crystal & system & theory & remark & shortest aluminum–fluorine distance [Å] & mean change of the bond vectors well away from the dopants [Å] \\
\hline
vacuum-separated HfO$_{2}$ (-111) slab containing 6 cation layers and constructed from the monoclinic structure (space group P21/c) & bare, doped with 1 Al for Hf and 1 F for O per 44 Å² cell, dopants in the outermost cation layer & r2SCAN+rVV10 & not checked against measurements & 3.04 & 0.02 \\